Crystal; Case; Method; Remark; Segregation energy at the most stable site, relative to a substitutional site in bulk Mo (negative = favorable segregation) [eV]
Br at the Σ5 (310)[001] symmetric tilt grain boundary in bcc Mo; one solute atom per 0.78 nm²; RPBE; the same calculation in r2SCAN missed its lab check; -1.33